Simulation summary

At the GGA-PBEsol level, CuSbS (Pmn21) (remark: without LO-TO splitting) shows a highest zone-center phonon of 302 cm⁻¹. According to HISS, Ti6AgGe (P-6m2) (remark: doubtful: the average over energy may be far from the value at the Fermi level itself, and can even change the other way) has a density of states within about 0.2 eV of the Fermi level of 0.637 states/eV per atom.